Computed values

At the TPSS level, STi (P-6m2) shows a density of states within about 0.2 eV of the Fermi level of 0.171 states/eV per atom and a mean Fermi velocity of 2.322 10⁵ m/s.
According to MS-PBEl, SrCdO2 (P4/mmm) (on the lattice of SrCuO2) has a density of states within about 0.2 eV of the Fermi level of 0.149 states/eV per atom.
According to HSE06, SrPd2SiP (I4mm) has a density of states within about 0.2 eV of the Fermi level of 0.332 states/eV per atom.
According to LDA, Pd2Fe7 (P-31m) (on the lattice of Co2Fe7) has a density of states within about 0.2 eV of the Fermi level of 1.455 states/eV per atom, a spin polarisation near the Fermi level of 2.93 % and a largest spin moment on one atom of 0.679 μB.